DFT results

r2SCAN+rVV10 predicts that ThAsN (P4/nmm, tetragonal) has a solar absorptance α_s (flat surface) of 41 %, a −Re(ε)/Im(ε) at a wavelength of 633 nm of 1.57 and a 633 nm reflectivity of 66 %.
r2SCAN gives MoV2O8 (Cm, monoclinic) a formation energy per atom of -2.3 eV per atom.
the Bethe-Salpeter equation (on r2SCAN's bands) predicts that Mg2P2Se6 (R-3, rhombohedral) has a S_1 exciton binding energy (BSE) of 0.370 eV, an energy difference ΔE between the first non-dark singlet state and the lowest singlet state of 265 meV and an exciton singlet–triplet splitting of 180.6 meV.
PBEsol predicts that Rh2RuHf2Mg (P4/mmm, tetragonal) has a mass density of 11.82 g/cc and a DOS at the Fermi level of 0.26 per eV per atom.
r2SCAN with spin-orbit coupling predicts that BeMgGeSe4 (I-4, tetragonal) has a Rashba parameter at the conduction band minimum (r2SCAN) of 0.04 eV Å and a ΔE_valley (VBM, r2SCAN) of 0.000 meV.
r2SCAN predicts that Ba3GeS4 (Cm, monoclinic) has a net spin moment of 0.0 μB per atom.
r2SCAN gives Au3Na2KSb2 (R-3m, rhombohedral) a net spin moment of 0.0 μB per atom.
HSE06 predicts that TiNa2O3 (C2/m, monoclinic) has a formation energy per atom of -2.5 eV per atom. When TiNa2O3 (A) is measured, the formation enthalpy is -1576.1 kJ/mol, or -2.7226 eV/atom (298 K).
r2SCAN gives Be3Co (P6_3/mmc, hexagonal) a frequency of the lowest Γ-point optical mode of -63 cm⁻¹ and a highest zone-centre vibrational wavenumber excluding the longitudinal-optical (LO) shift of 646 cm⁻¹.
r2SCAN predicts that YLuS2 (P4/mmm, tetragonal) has a resistivity ρ at 300 K of 27 μΩ·cm.
r2SCAN gives Zn2(TeO3)Br2 (Pccn) an ε_∞ of 3.77.
HSE06 predicts that ZnCaK4Se4 (I222, orthorhombic) has a calculated band-gap energy of 3.1 eV.
r2SCAN gives ScAuO2 (R-3m, rhombohedral) a calculated band-gap energy of 2.2 eV.
a thermal average over PBEsol's bands (fitted to HSE06's) predicts that cadmium orthosilicate (Cd2SiO4) (I-42m, tetragonal) (carriers: electrons) has a conduction-band conductivity mass m*_σ based on HSE06 band energies of 0.375 m0.
r2SCAN gives scandium monohydride (ScH) (P4/nmm, tetragonal) a r2SCAN square-wire resistivity ρ (w = 8 nm, T = 300 K) of 43.1 μΩ·cm.
PBEsol gives NiNbP8 (P-31c, trigonal) a formation energy per atom of -0.4 eV per atom.
r2SCAN+rVV10 gives SnGeS2 (Pmc2_1, orthorhombic) a highest hole effective mass in any crystal direction of 1.04 m0, a separation ΔE between the top valence band and the next lower band at the hole band edge of 0.40 eV, a minimum interband spacing to the next-higher band over near-edge electron states of 0.30 eV, a minimum VB1–VB2 splitting over states near the VBM of 0.25 eV, an abs(E_c↑ − E_c↓) of 0.00 eV and an energy separation between the VBM and the opposite-spin valence band edge of 0.00 eV.
r2SCAN gives SrPbB2O6 (R-3, rhombohedral) a volume of 13 Å³ per atom.
HSE06 predicts that PbLiSeBr (P4/nmm, tetragonal) has a calculated direct gap E_g^dir of 1.64 eV.
r2SCAN+rVV10 gives Al2ZnSiSe2 (I-4m2, tetragonal) a net spin moment of 0.0 μB per atom.
a learned potential predicts that NaBiC2O6 (R-3, rhombohedral) has an energy difference E(lowest other structure found) − E(crystal) with both relaxed by an ML potential instead of DFT of -11 meV/atom.
r2SCAN gives CdRb2F4 (I4/mmm, tetragonal) a formation energy per atom of -2.8 eV per atom.
r2SCAN+rVV10 gives Cu2Ca2I (P-6m2, hexagonal) a mass density of 4.39 g/cc, an energy above the convex hull of competing phases of -16 meV/atom, a crystal binding energy relative to isolated atoms of 3.46 eV per atom and a DOS at the Fermi level of 0.43 per eV per atom.
r2SCAN, of the electrons alone, at long wavelengths gives Ra3Ga2N4 (Pnna) a refractive index (RI) of 2.570 and a Δn of 0.115.